Calculated properties

Task: estimate the r2SCAN result for an ordered Ga0.8Al0.2As(11-20) slab (R3m, #160) (8.1 Å thick).
Answer: EA 3.95 eV

Task: estimate the PBE+D3(BJ) result for the (010) surface of GeSiO4 (Cmmm) (12.3 Å film).
Answer: EA 5.53 eV

Task: estimate the PBE+D3(BJ) result for a two-dimensional (2D) nanosheet of ordered Sn0.5Ge0.5Se2 (C2/m, #12) (layer count 1).
Answer: EA 5.51 eV

Task: estimate the RPBE result for a two-dimensional (2D) nanosheet of AlBr2N2Nb (Pm, #6) (number of layers: 2) (remark: doubtful).
Answer: EA 4.44 eV